Calculated properties

Calculations on CaO₆SrTi₂ (Pmc2₁, #26) (gap: HSE06, wavelength: 589, thickness: 500) with r2SCAN+rVV10 with independent particles and HSE06's gap yield a polarization anisotropy of the absorption onset of 0.04 eV, a linear absorption coefficient at a wavelength of 589 nm of 0.00 per μm, a maximum theoretical power conversion efficiency (PCE) of a solar absorber layer 500 nm thick of 0.0 %, a high-frequency dielectric constant ε_∞ in the independent-particle approximation of 4.89 and an Abbe number of 20.5. Calculations on La2O2Te (I4/mmm) with r2SCAN+rVV10 yield a crystallographic density D_x of 6.57 g cm⁻³, a signed distance to the hull of all other phases (positive above) of -220 meV/atom and a cohesion energy of 6.67 eV atom⁻¹. Calculations on AcBiBr (Cmcm, #63) with vdW-DF3-opt2 yield a crystallographic density D_x of 8.03 g cm⁻³ and a DOS at E_F of 0.11 per eV per atom. With r2SCAN, we obtain for AgLiSb₂Sr₂ (Pmmn, #59) (remark: without LO-TO splitting) a highest-frequency Γ mode without LO–TO splitting of 393 1/cm. With r2SCAN+rVV10, calibrated, we obtain for Na3SbBr6 (R-3) a ¹²¹Sb Mössbauer isomer shift of -9.91 mm/s. Calculations on AlOBr (Pmmn) with r2SCAN+rVV10 with independent particles and G0W0's gap, where absorption reaches 1 per μm (remark: by direct transitions alone, 0.37 eV above the indirect gap) yield an E(α = 1 μm⁻¹) of 7.40 eV. Calculations on Sr2Pd2Pt2P3 (I-4m2) with PBEsol, at 300 K with vibrations yield a vibrationally corrected PBEsol equilibrium volume at 300 K of 18.62 Å³ per atom. With r2SCAN, we obtain for Ga₇Ge₂H₂Sb₉ (Amm2, #38) a computed lowest direct bandgap of 0.84 eV.